DFT results

## Au3Cu2In (Cmmm), (010) surface, 12.9 Å film
PBEsol results
E_surf: 0.9 J m-2

## Heusler ScCu2Ga (Fm-3m), (110) surface, 4.3 Å film
r2SCAN+SOC results
E_surf: 1.4 J m-2

## tetragonal MgMo₂Si₂ (P4/mbm, no. 127), (100) slab, d_slab = 13.2 Å
HSE06 results
remark: doubtful: it includes the strain energy of another functional's geometry
E_surf: 2.8 J m-2

## V2WMo2 (R-3m), (0001) surface, 13.3 Å film
MS-B86bl results
remark: doubtful: it includes the strain energy of another functional's geometry
E_surf: 3.3 J m-2

## orthorhombic TaNiP (Pnma, no. 62), (010) slab, d_slab = 7.1 Å
PBEsol results
E_surf: 2.5 J m-2

## cubic LiTaIrAl (F-43m, no. 216), (110) slab, d_slab = 19.4 Å
LDA results
remark: doubtful: it includes the strain energy of another functional's geometry
E_surf: 2.6 J m-2

## tetragonal Co₈Si (I4/mmm, no. 139), (110) slab, d_slab = 10.4 Å
SevenNet-0 (machine-learned potential) results
E_surf: 2.2 J m-2

## trigonal MgLaNi₂Si₂ (P-3m1, no. 164), (11-20) slab, d_slab = 8.2 Å
SevenNet-l3i5 (machine-learned potential) results
E_surf: 1.1 J m-2

## rhombohedral Mo₃Co₃Al₂ (R32, no. 155), (10-10) slab, d_slab = 6.0 Å
PBEsol results
E_surf: 2.5 J m-2

## orthorhombic BaO₃ (Aea2, no. 41), (010) slab, d_slab = 7.1 Å
optB88-vdW results
E_surf: 0.5 J m-2

## monoclinic Sc₂Cu₂Zn₃ (C2/m, no. 12), (100) slab, d_slab = 12.5 Å
r2SCAN+D3(BJ) results
E_surf: 1.8 J m-2

## monoclinic In₄AlP₂Sb₃ (C2, no. 5), (100) slab, d_slab = 19.5 Å
PET-MAD-S 1.6 (machine-learned potential) results
E_surf: 0.8 J m-2

## trigonal GaB₂P₂Sb (P3m1, no. 156), (11-20) slab, d_slab = 5.4 Å
r2SCAN+D4 results
remark: doubtful: it includes the strain energy of another functional's geometry
E_surf: 1.1 J m-2

## Y2Sc4Sn3O2 (I4/mmm), (101) surface, 4.3 Å film
PBEsol results
E_surf: 1.2 J m-2

## tetragonal PdNiSn₄ (P4/mmm, no. 123), (101) slab, d_slab = 7.3 Å
r²SCAN results
E_surf: 0.6 J m-2

## monoclinic AgBi₂O₃F (P2₁/m, no. 11), (010) slab, d_slab = 7.1 Å
r²SCAN results
E_surf: 0.3 J m-2